With RPBE on rescaled r2SCAN geometries, we obtain for B trapped at a vacancy of Si in RhSi [Pnma] (B next to 6 Rh and 2 Si) (remark: not checked against measurements) a binding energy of interstitial B to the vacancy (positive if they attract, without zero-point energy) of 2.18 eV and a binding energy of interstitial B to the vacancy (positive if they attract, with zero-point energy from r2SCAN) of 2.21 eV. Calculations on the aqueous-phase water attack that cleaves the Si-C bond of a low-k carbon-doped oxide model (the SiF3-CH3 cluster) (associative pathway in pure water, 4 extra explicit H2O) with ωB97M-V/SMD//B3LYP-D4 (remark: this method missed its lab check) yield a gas-phase electronic part of the Gibbs energy barrier at 25 °C of 136.9 kJ/mol, a continuum solvation part of the Gibbs energy barrier at 25 °C of -40.9 kJ/mol, a zero-point part of the Gibbs energy barrier at 25 °C of 2.6 kJ/mol, a thermal enthalpy part of the Gibbs energy barrier at 25 °C of -3.9 kJ/mol and an entropic (-TΔS) part of the Gibbs energy barrier at 25 °C of 57.4 kJ/mol. Calculations on 3C-carborundum with optB88-vdW//rev-vdW-DF2 (remark: not checked against measurements) yield a harmonic enthalpy of formation at 298 K of -0.261 eV/atom. With HSE06 (relaxed in HSE06), we obtain for (H2)_i in a-InZnO (In:Zn = 2:1) (mean of void-adjacent sites) (remark: a learned potential made the glass; not checked against measurements; only 4 of 8 sites gave a value) a lowest single-hop barrier (charge 0, from one H on metal and a hydroxyl to H2) of 0.71 eV, a lowest single-hop barrier (charge 0, from H2 to one H on metal and a hydroxyl) of 0.53 eV and a lowest single-hop barrier (charge 0, H2 moves to another place) of 0.87 eV. Calculations on the gas-phase dissociative ionization e⁻ + SiHEt3 → SiHEt2⁺ + C2H5 + 2 e⁻ with B2GP-PLYP-D3(BJ)//ωB97X-D3(BJ) (remark: not checked against measurements) yield a thermochemical threshold energy at 0 K of 10.13 eV. Calculations on silicon-site phosphorus adjacent to silicon-site tin (P_Si–Sn_Si) in alpha-quartz silicon dioxide [#154] (in the q = +1 charge state) with r2SCAN yield a Bader charge of O (one atom 3.1 Å from the defect's centre) of -1.40 e, a Bader charge of Si (one atom 3.5 Å from the defect's centre) of 3.24 e, a Bader charge of Si (one atom 3.6 Å from the defect's centre) of 3.22 e, a Bader charge of Si (one atom 3.8 Å from the defect's centre) of 3.23 e, a Bader charge of Si (one atom 4.0 Å from the defect's centre) of 3.22 e and a Bader charge of Si (one atom 4.1 Å from the defect's centre) of 3.23 e. With r2SCAN on HSE06 geometries, we obtain for a gallium-on-zinc antisite adjacent to an oxygen self-interstitial (Ga_Zn–O_i) in monoclinic indium gallium zinc oxide [#10] (Ga and Zn ordered in rows, charge 0, spin 1/2, about C1 symmetry, nucleus: O with 2 Ga at 1.82 to 1.88 Å and 1 Zn at 2.05 Å, 2.42 Å from the atom with the most spin) (remark: this charge is never the stable one) a quadrupole coupling eQVzz/h of ¹⁷O of 4.03 MHz and a net spin on the atom (in its Voronoi cell) of 0.037 electrons. Calculations on the bimolecular gas-phase exchange TaCl5 + SiH(CH3)3 → TaHCl4 + SiCl(CH3)3 with ωB97M-V//ωB97X-D3(BJ) yield a Eckart tunneling factor at the highest transition state (100 °C) of 1, a Eckart tunneling factor at the highest transition state (200 °C) of 1, a Eckart tunneling factor at the highest transition state (300 °C) of 1 and a Eckart tunneling factor at the highest transition state (400 °C) of 1. Calculations on monoclinic tungsten(V) chloride [#12] with r2SCAN+rVV10//rev-vdW-DF2 (remark: not checked against measurements; open d shells are described poorly without a U) yield a harmonic free energy of formation at 200 °C (from solid W and Cl2 gas at 1 bar) of -0.782 eV/atom, a harmonic free energy of formation at 300 °C (from solid W and Cl2 gas at 1 bar) of -0.720 eV/atom and a harmonic free energy of formation at 400 °C (from solid W and Cl2 gas at 1 bar) of -0.659 eV/atom. Calculations on Sc_Al at the (111) intrinsic stacking fault in cubic aluminium antimonide [#216] (in the q = 0 charge state) with r2SCAN (VASP) yield a relaxation volume (far from the fault) of 13.1 Å³. With LC-ωPBE-D3(BJ)/SMD//B3LYP-D4 with no outer waters, we obtain for the change from [TiCl(OH)3(H2O)2] (distorted octahedron, spin multiplicity 1) to [TiCl(OH)3(H2O)] (trigonal bipyramid, spin multiplicity 1) in aqueous medium (any H2O consumed or released counted as liquid water) (remark: not checked against measurements) a standard Gibbs energy change at 25 °C of 0.9 kJ/mol. With PBEsol, we obtain for cluster of 2 Ti atoms on freestanding single-layer MoS2 with one S vacancy per 16 top-layer S sites (most stable cluster geometry obtained, surface reaction not included) (remark: the same calculation in r2SCAN+rVV10 missed its lab check; rests on an intact structure that is metastable against reacting with the surface; the flat form isn't level) an energy per atom relative to the bulk metal of 0.98 eV and a binding energy per atom against free atoms (positive if bound) of 4.84 eV. Calculations on oxygen-site fluorine adjacent to oxygen-site fluorine (F_O–F_O) in monoclinic hafnium dioxide [#14] (charge -1, spin 1/2, on the O site with 3 Hf at a mean 2.08 Å and the O site with 3 Hf at a mean 2.08 Å, about C1 symmetry, nucleus: Hf with 7 O at 2.07 to 2.24 Å, 3.34 Å from the atom with the most spin) with HSE06 yield a net spin on the atom (in its Voronoi cell) of 0.051 electrons, a net s spin on the atom (in its PAW sphere) of 0.001 electrons, a net p spin on the atom (in its PAW sphere) of 0.001 electrons and a net d spin on the atom (in its PAW sphere) of 0.046 electrons. Calculations on the reaction BCl3 → BCl2* + Cl* on amorphous Al2O3 with 7.2 OH/nm² (lateral cell area 1.11 nm², under 10 Pa of gas) with transition-state theory on r2SCAN+rVV10 (remark: this method missed its lab check on sticking probabilities; includes a surface proton's move; one patch of a glass that a learned potential made; other bonds change too; the product can fall back, so it assumes a further step that takes 1 s; the slab has a lower form) yield a log10 of the net rate per site in s⁻¹, ignoring competing reactions (150 °C) of -3.4, a log10 of the net rate per site in s⁻¹, ignoring competing reactions (250 °C) of -2.7, a log10 of the net rate per site in s⁻¹, ignoring competing reactions (350 °C) of -2.3 and a log10 of the net rate per site in s⁻¹, ignoring competing reactions (450 °C) of -2.9. With HSE06, we obtain for N migration by the vacancy mechanism in bixbyite In2O3 [Ia-3] (path: the lowest for long-range travel, on O's site, paired with a vacancy of O, charge +1) (remark: not checked against measurements) a migration barrier of 1.62 eV. With r2SCAN with HSE06 band edges, we obtain for arsenic-site sulfur (S_As) in c-boron monoarsenide (dopant-favourable growth limit, (Δμ_S, Δμ_As) = (-0.73, 0) eV with respect to the elements) (remark: not checked against measurements) a formation energy with Fermi level at valence band top (charge +1) of 0.85 eV, a formation energy with Fermi level at valence band top (charge 0) of 2.47 eV and a formation energy with Fermi level in mid gap of 1.77 eV. Calculations on the reaction SiH3Cl(g) → SiH2Cl* + H* (dissociative adsorption) at two bonded surface atoms (bare Si and bare Si) on otherwise hydrogen-terminated Si(110) surface (A = 1.25 nm² per surface cell) with transition-state theory on r2SCAN+rVV10 (remark: this method missed its lab check on barriers) yield a log10 of the rate constant of crossing the barrier in s⁻¹ (from the adsorbed state, 800 °C) of 11.3 and a log10 of the rate constant of crossing the barrier in s⁻¹ (from the adsorbed state, 1000 °C) of 11.4. With RPBE//rev-vdW-DF2, we obtain for the ring species cyclo[CH(SiH3)CHCHCHCH] adsorbed on Si-terminated PtSi(011), axes ordered b < a < c (remark: the same calculation in rev-vdW-DF2 missed its lab check) an adsorption energy (negative if bound) of -0.94 eV and a formation energy (against SiH4(g), CH4(g) and H2(g)) of 5.73 eV. With r2SCAN-D4/SMD//B3LYP-D4, we obtain for the aqueous cleavage of the Si-N bond of Si(NH2)2(OH)-N(SiH3)2 (a cluster model of silicon nitride) by water (helped by H3PO4) (3 further explicit waters, etchant at 1 mol/L, associative path) (remark: this method missed its lab check) a Gibbs energy of the third intermediate relative to the separated reactants (adduct, 25 °C) of -51.4 kJ/mol, a Gibbs energy of the fourth intermediate relative to the separated reactants (adduct, 25 °C) of -58.6 kJ/mol, a Gibbs energy of the fifth transition state relative to the separated reactants (Si-O breaks, 25 °C) of -23.2 kJ/mol, a Gibbs energy of the fifth intermediate relative to the separated reactants (adduct, 25 °C) of -56.3 kJ/mol, a Gibbs energy of the sixth transition state relative to the separated reactants (Si-O forms, 25 °C) of -18.2 kJ/mol and a Gibbs energy of the sixth intermediate relative to the separated reactants (adduct, 25 °C) of -29.7 kJ/mol. Calculations on the elementary step SiH4* + Cl* ⟶ SiH3* + HCl* on Cl-precovered Mo(110) at 8.9 Cl per nm² (in-plane cell area 1.12 nm²) with rev-vdW-DF2 (remark: not checked against measurements; an adsorbed state may be short-lived; it may split as it lands; the layer rearranges into a higher form than its reference, and a lower one may exist) yield a reaction energy (each species adsorbed separately) of 0.78 eV. With transition-state theory on r2SCAN-D4//PBE0-D3(BJ), we obtain for the gas-phase reaction Sc(OMe)3 + H2O → Sc(OH)(OMe)2 + MeOH (remark: not checked against measurements; the saddle lies below the separated products; the reactants first form a complex; the barrier from the reactants' complex may be much higher) a log10 of the rate per molecule in s⁻¹ under 100 Pa of the co-reactant (200 °C) of 6.8. Calculations on oxygen vacancy in amorphous In–Ga–Zn–O (In:Ga:Zn = 2:3:1) (174-atom supercell, sample 1, EF at the CBM, referenced to ½O2) with DD-PBE0 (remark: a learned potential made the glass; not checked against measurements) yield a lowest formation energy plus long-range migration barrier (charge +2) of 4.65 eV. With HSE06 ΔSCF on r2SCAN geometries, we obtain for an O atom (neighbours Ga at 1.83 Å (which has 4 O), Zn at 1.95 Å (4 O), Ga at 1.96 Å (3 O); 2.96 Å from the defect) at an O vacancy holding one H (charge -1; as H on metal; the missing O was bonded to 1 In and 2 Ga; nearest metals Ga at 1.5 Å, In at 1.6 Å, Ga at 2.3 Å, Ga at 3.3 Å and Zn at 3.6 Å) in a-InGaZnO (In:Ga:Zn = 1:4:1) (remark: not checked against measurements; a learned potential made the glass; metals trap two of the electrons, and in HSE06 such forms are almost never as stable as charge +1; without the cell's charged background, about 0.2 eV higher per unit of positive charge) a core-level O 1s binding-energy shift (relative to its element's mean in the defect-free film) of 0.26 eV. Calculations on 3-atom Au nucleus on an Ag(111) substrate (most stable cluster geometry obtained, surface reaction not included) with r2SCAN+rVV10 (remark: this method missed its lab check) yield a binding energy per atom against isolated adatoms (positive if bound) of 0.17 eV, an energy to detach one atom as an isolated adatom of 0.38 eV, an energy per atom relative to the bulk metal of 0.54 eV and a binding energy per atom against free atoms (positive if bound) of 3.27 eV.